Formula; System; Functional; Remark; Maximum cross-section σ_max of the 1st of 2 O K-edge absorption peaks [Mb]; O K-edge XANES peak height (absolute cross section, 2nd of 2 peaks) [Mb]
amorphous InGaZnO4; "O atom (neighbours Ga at 1.81 Å (which has 4 O), Zn at 1.86 Å (3 O), Zn at 2.03 Å (4 O); 3.14 Å from the defect) at an O vacancy (charge 0; the missing O was bonded to 1 In, 1 Ga and 1 Zn; nearest metals In at 1.6 Å, Ga at 1.7 Å, Zn at 2.2 Å, Zn at 3.0 Å and Ga at 3.6 Å), 1 eV broadening, energy scale calibrated to ZnO's measured peak"; LAK with a full core hole on r²SCAN geometries; "not checked against measurements; a learned potential made the glass"; 1.02; 0.44